| Compound | Space group | Case | Theory | Result |
|---|---|---|---|---|
| orthorhombic LaPdGa2Si | Imm2 | - | HSEsol | electronic density of states near the Fermi level (within about 0.2 eV) 0.191 states/eV per atom |
| trigonal palladium ditelluride (PdTe2) | P-3m1 | - | DFT (LDA) | electronic density of states near the Fermi level (within about 0.2 eV) 0.458 states/eV per atom; average vF 7.289 10⁵ m/s |
| MgTiPdIn | F-43m | on the lattice of MgScPdIn | DFT-HSE06 | electronic density of states near the Fermi level (within about 0.2 eV) 0.430 states/eV per atom; average vF 4.930 10⁵ m/s |
| rhombohedral InGeTe | R-3m | constrained to the InSnTe lattice | DFT (LDA) | electronic density of states near the Fermi level (within about 0.2 eV) 0.077 states/eV per atom |
| cubic MgLaCu2 | Fm-3m | (111) plane strained biaxially by +2.4% | DFT-PBEsol | electronic density of states near the Fermi level (within about 0.2 eV) 0.745 states/eV per atom; average vF 4.112 10⁵ m/s; half-trace of the in-plane stress tensor (compression negative) 1.804 GPa |
| tetragonal ScPt6Zn | P4/mmm | - | r2SCAN+SOC | electronic density of states near the Fermi level (within about 0.2 eV) 0.716 states/eV per atom |
| Al3AsSb2 | P-3m1 | - | OFR2 | electronic density of states near the Fermi level (within about 0.2 eV) 0.403 states/eV per atom |
| hexagonal Hf4AlPC2 | P-6m2 | constrained to the Hf4InPC2 lattice | AM05 | electronic density of states near the Fermi level (within about 0.2 eV) 0.414 states/eV per atom |